| crystal | space group | system | functional | result |
|---|---|---|---|---|
| CdZn3Te2Se2 | Amm2 | - | MACE-MPA-0 (machine-learned potential) | heat of formation -0.56 eV per atom |
| PdTa2 | I4/mcm, tetragonal | - | PET-OMat-S (machine-learned potential) | heat of formation -0.12 eV per atom |
| CaWO4 | I41/a | -0.75% biaxial strain in the (001) plane | RS-DDH | theoretical minimum vertical band gap 6.671 eV |
| double perovskite La2MgGeO6 | - | 10 GPa | GW (G0W0 from HSE06) | theoretical minimum vertical band gap 6.854 eV |